Simulation summary

LaCoC₂ [#9]
functional: r2SCAN
mean distance from C to its nearest neighbour: 1.364 Å